We ran r²SCAN+rVV10 on AuTeCl7 (space group P-1) and found that its electron band mass is 1.50 m_e.
When C10H8CdN2O4S (space group P-421m) is calculated with r²SCAN+rVV10, the electron band mass is 8.40 m_e.
We ran r²SCAN+rVV10 on Cl6RaRu (space group C2/c) and found that its electron band mass is 39.00 m_e.
We ran r²SCAN+U+rVV10 on Cs3HgMn2Br9 (space group R3m) and found that its electron band mass is 0.56 m_e.
We ran r²SCAN+rVV10 on Bi4Th3 (space group I-43d) and found that its electron band mass is 0.36 m_e.
We ran r²SCAN+U+rVV10 on FeOF (iron oxyfluoride) (space group Pmmn) and found that its electron band mass is 4.90 m_e.
When P2Se (space group C2/m) is calculated with r²SCAN+rVV10, the electron band mass is 0.71 m_e.
When H2SeZr (space group R3m) is calculated with DFT-r2SCAN, the electron band mass is 0.54 m_e.